DFT results

formula  symmetry  method  result
AuLiZn2  Fm-3m  DFT (PBE)  elastic stiffness constant C$_{44}$ 61.57 GPa; Poisson's ratio (Hill) 0.369
I4 Li2 Mg1  P-42m, #111  HSE06 hybrid DFT  calculated band gap 4.66 eV